Relaxed structures from a DFT study of a free-standing (-111) film of 6 cation layers cut from monoclinic (P21/c) HfO2; bare, doped with 2 Dy for Hf and 1 O vacancy per 44 Å² cell

They can include metastable forms, forms that only their symmetry keeps from distorting, and reference structures, such as a clean host or a free molecule. Many lattices were held, and may come from another functional. Learned potentials proposed many of the starting structures, and made any amorphous part.

A film (2 Dy, 22 Hf and 47 O atoms), relaxed in r2SCAN+rVV10:
71
Lattice="6.6928 0 0 3.2212 6.5086 0 0 0 31.9" pbc="T T F"
O 8.495 4.356 6.979
O 5.534 3.518 7.422
O 0.31 0.186 7.533
Hf 3.553 4.471 7.874
O 3.393 2.372 7.95
Hf 5.377 1.578 8.144
O 7.22 6.504 8.104
Hf 2.087 0.869 8.434
Hf 7.139 4.453 8.406
O 7.329 2.313 8.933
O 5.147 5.399 9.132
O 2.354 4.613 9.466
O 5.14 1.822 10.109
O 2.372 1.129 10.488
O 6.882 4.229 10.71
Hf 7.082 2.061 11.031
O 0.214 0.026 11.219
Hf 5.371 5.593 11.262
O 4.058 4.053 11.533
Hf 8.825 4.963 11.457
Hf 3.866 2.043 11.731
O 7.33 6.374 12.041
O 1.903 2.94 12.236
O 5.777 2.234 12.591
O 5.179 5.923 13.289
O 9.059 5.193 13.657
O 3.639 1.795 13.853
Hf 7.087 6.112 14.174
Hf 2.139 3.191 14.43
O 6.909 4.101 14.431
O 0.82 1.624 14.603
Hf 5.605 2.52 14.617
Hf 3.875 6.124 14.855
O 4.112 3.928 15.198
O 5.365 0.521 15.402
O 5.789 6.383 15.741
O 1.976 3.358 16.442
O 5.844 2.715 16.81
O 3.646 5.861 16.97
Hf 3.876 3.667 17.339
Hf 5.626 0.72 17.604
O 7.502 5.682 17.7
Hf 2.382 0.078 17.756
O 3.741 1.66 17.775
Hf 7.377 3.669 18
O 0.842 1.453 18.37
O 5.389 4.603 18.502
O 2.567 4.047 18.826
O 5.546 0.588 19.743
O 2.516 0.34 19.978
O 7.156 3.286 20.098
Hf 0.67 1.251 20.552
O 4.164 3.158 20.801
Dy 5.622 4.707 20.804
Dy 2.298 4.227 20.986
Hf 4.1 1.233 21.101
O 7.416 5.713 21.732
O 3.88 5.789 21.84
O 2.068 2.033 21.911
O 6.056 1.724 22.051
O 3.987 1.187 23.228
O 5.802 4.249 23.239
O 8.784 4.233 23.367
Hf 7.288 5.698 23.713
Hf 3.93 5.267 23.839
Hf 5.662 2.245 23.937
Hf 2.338 2.238 23.952
O 2.202 0.026 24.458
O 5.864 0.026 24.464
O 3.978 3.264 24.744
O 7.338 2.442 24.921

A film (2 Dy, 22 Hf and 47 O atoms), relaxed in r2SCAN+rVV10:
71
Lattice="6.6928 0 0 3.2212 6.5086 0 0 0 31.8" pbc="T T F"
O 8.494 4.327 6.994
O 5.531 3.493 7.439
O 0.307 0.164 7.553
Hf 3.55 4.451 7.893
O 3.391 2.354 7.987
O 7.212 6.482 8.099
Hf 5.374 1.554 8.161
Hf 7.136 4.433 8.421
Hf 2.086 0.845 8.453
O 7.327 2.291 8.953
O 5.146 5.375 9.15
O 2.345 4.615 9.479
O 5.142 1.775 10.129
O 2.371 1.096 10.508
O 6.881 4.203 10.726
Hf 7.08 2.033 11.049
O 0.217 0.002 11.267
Hf 5.369 5.562 11.283
O 4.049 4.021 11.523
Hf 8.822 4.935 11.476
Hf 3.865 2.014 11.748
O 7.328 6.342 12.071
O 1.902 2.91 12.251
O 5.77 2.238 12.602
O 5.184 5.844 13.32
O 9.056 5.145 13.678
O 3.643 1.755 13.867
Hf 7.087 6.07 14.202
Hf 2.139 3.145 14.45
O 6.913 4.064 14.514
O 0.808 1.575 14.573
Hf 5.603 2.474 14.634
Hf 3.879 6.08 14.878
O 4.11 3.886 15.226
O 5.372 0.471 15.423
O 5.784 6.411 15.76
O 1.997 3.221 16.463
O 5.8 2.633 16.826
O 3.663 5.794 17.006
Hf 3.867 3.585 17.373
Hf 5.653 0.638 17.646
O 7.486 5.623 17.65
Hf 2.374 0.019 17.792
Hf 7.341 3.615 18.001
O 3.806 1.595 18.077
O 0.861 1.483 18.376
O 5.371 4.539 18.532
O 2.523 3.913 18.817
O 5.75 0.262 19.713
O 2.364 0.12 19.941
O 7.052 3.404 20.117
Hf 0.694 1.263 20.566
Hf 5.635 4.749 20.847
Dy 4.092 1.317 20.868
O 4.214 3.442 20.881
Dy 2.301 4.453 20.902
O 7.304 5.732 21.675
O 2.078 2.152 21.789
O 4 5.891 21.838
O 6.081 1.747 21.997
O 5.795 4.289 23.081
O 3.971 1.239 23.199
O 8.801 4.327 23.266
Hf 7.276 5.78 23.668
Hf 2.353 2.343 23.826
Hf 3.944 5.329 23.825
Hf 5.655 2.285 23.851
O 5.867 0.083 24.416
O 2.228 0.026 24.462
O 3.99 3.353 24.67
O 7.352 2.506 24.806
